Computed values

* TiMoN2(11-20) surface in P-6m2, 8.6 Å thick layer: GGA-PBEsol DOS within ~0.2 eV of E_F 0.666 states/eV per atom
* MoIrCuAl6(100) surface in I4mm, 6.0 Å thick layer: GGA-PBE DOS within ~0.2 eV of E_F 0.552 states/eV per atom
* Fe2Ni(110) surface in Cmme, 4.6 Å thick layer: GGA-PBEsol DOS within ~0.2 eV of E_F 1.185 states/eV per atom, largest atomic spin magnetic moment 2.735 μ_B
* B11 TiAg(110) surface in P4/nmm, 4.1 Å thick layer: WC DOS within ~0.2 eV of E_F 1.272 states/eV per atom
* Ta2WMo2(010) surface in Fmmm, 6.8 Å thick layer: GGA-PBE DOS within ~0.2 eV of E_F 0.958 states/eV per atom
* Sn2SiGe3 in Imm2: GGA-PBE (remark: doubtful) DOS within ~0.2 eV of E_F 0.048 states/eV per atom
* PdAuCu2Sn2 in I4mm: GGA-PBE DOS within ~0.2 eV of E_F 0.328 states/eV per atom
* BaN2 in C2/c: GGA-PBEsol DOS within ~0.2 eV of E_F 0.461 states/eV per atom
* hexagonal close-packed Ti: PW91 DOS within ~0.2 eV of E_F 1.097 states/eV per atom, Fermi-surface average of v_F 2.706 10⁵ m/s
* W3Mo2 in Fmmm: GGA-PBE DOS within ~0.2 eV of E_F 0.528 states/eV per atom
* TaSnTe4 in P2/m, isolated sheet, 1L: GGA-PBEsol (remark: doubtful: the k-mesh, or the interpolation on it, may be too coarse) DOS within ~0.2 eV of E_F 0.263 states/eV per atom
* TaSe2 in C2/m: PBE+D3(BJ) DOS within ~0.2 eV of E_F 0.419 states/eV per atom
* Hf2CN(110) surface in P4/mmm, 9.1 Å thick layer: LDA (VWN) DOS within ~0.2 eV of E_F 0.188 states/eV per atom
* Fe in Fm-3m: r²SCAN (remark: doubtful) DOS within ~0.2 eV of E_F 1.543 states/eV per atom, Fermi-surface average of v_F 3.869 10⁵ m/s
* RuCuAl4(100) surface in I422, 5.9 Å thick layer: GGA-PBEsol DOS within ~0.2 eV of E_F 0.714 states/eV per atom
* FeCoB2, slab model of the (010) surface, thickness t ≈ 8 Å (ordered-cell indices): GGA-PBEsol DOS within ~0.2 eV of E_F 0.773 states/eV per atom, spin polarization near the Fermi level -26.65 %, largest atomic spin magnetic moment 1.956 μ_B